DFT results

| Compound | Method | Remark | Calculated band gap E_g [eV] |
|---|---|---|---|
| rock salt lead polonide | HSE06 | without spin-orbit coupling | 0.7 |